DFT results

Calculations on an O atom (bonded to 4 Zr at 2.13 to 2.27 Å; 2.3 Å from the defect's centre; 4.2 Å into the amorphous ZrO2 from the interface) at an O vacancy (charge 0; 5.5 Å into the amorphous ZrO2 from the interface) in a stack of amorphous Al₂O₃ with an amorphous ZrO₂ overlayer with PBEsol ΔSCF on HSE06 geometries (remark: atoms' shifts narrowly missed their lab check; one small model of the interface) yield a defect-induced shift in the O 1s binding energy of the same atom of -0.01 eV, an initial-state O 1s binding energy shift relative to the same atom in the defect-free structure of 0.12 eV and a final-state (screening) contribution to the O 1s binding energy shift relative to the same atom in the defect-free structure of -0.13 eV.

Calculations on an O atom (bonded to 1 B at 1.36 Å and 1 Si at 1.70 Å with an angle of 135°; bonded to the added B; 0.2 Å into the Si from the interface) at a Si dangling bond (backed by two Si and one O) with B in place of the Si (charge 0; 0.9 Å into the Si from the interface) in a stack of HfO2 on Si(001) with HSE06 ΔSCF (remark: atoms' shifts narrowly missed their lab check; one small model of the interface) yield a defect-induced shift in the O 1s binding energy of the same atom of 0.38 eV.